{"compound": "Heusler GaMnCo₂", "method": "WC", "orbital moment of the most magnetic element [μB]": 0.027}
{"compound": "SnAlFe", "space_group": "I4mm, tetragonal", "method": "PBEsol", "orbital moment of the most magnetic element [μB]": 0.042}
{"compound": "gamma′-Co₃Al", "method": "LDA", "orbital moment of the most magnetic element [μB]": 0.089}
{"compound": "FeS", "space_group": "P-6m2", "system": "at 6 GPa", "method": "LDA", "remark": "not the ground state", "orbital moment of the most magnetic element [μB]": 0.061}
{"compound": "Hg₃MnSe₄", "space_group": "P-43m, cubic", "system": "+1% (111) biaxial strain, out-of-plane dimension fixed", "method": "PBEsol", "remark": "doubtful: the differences between the cells may be largely numerical noise or rounding", "orbital moment of the most magnetic element [μB]": 0.012}
{"compound": "FeCo2Ge", "space_group": "P4/mmm", "system": "+0.8% biaxial strain in the (001) plane", "method": "PBEsol", "orbital moment of the most magnetic element [μB]": 0.069, "energy relative to the unstrained cell [meV/atom]": 0.311, "mean in-plane stress, positive in tension [GPa]": 1.180}
{"compound": "CrAl3", "space_group": "I4/mmm", "method": "r²SCAN", "remark": "not the ground state; doubtful", "orbital moment of the most magnetic element [μB]": -0.004}
{"compound": "SnFe₂La", "space_group": "P6₃/mmc, hexagonal", "system": "lattice fixed to that of LaFe₂Ge", "method": "r²SCAN", "remark": "doubtful", "orbital moment of the most magnetic element [μB]": 0.058}